Simulation summary

| formula | case | functional | remark | ΔH_298 with respect to the isolated reactants [kJ/mol] |
|---|---|---|---|---|
| intermediate of the gas-phase ligand exchange TaH3Cp2 + AlCl3 → TaH3CpCl + AlCpCl2 | singlet, with both the old and the new bonds | r2SCAN-D4//ωB97X-D3(BJ) | not checked against measurements | 54.8 |
| product adduct of the vapor-phase abstraction step WOF4 + SiH3 → WOF3 + SiH3F | doublet | ωB97M-V//ωB97X-D3(BJ) | not checked against measurements; strong spin-orbit coupling is left out | -157.4 |